Simulation summary

| Crystal | Symmetry | Method | Remark | ΔE_mix vs. P2/m Li2YSbTe4 and P2/m Li2YSbSe4 [meV/atom] |
|---|---|---|---|---|
| Li2YSbTeSe3 | Pm | DFT-HSE06 | doubtful: it includes the strain energy of another functional's geometry | 16.94 |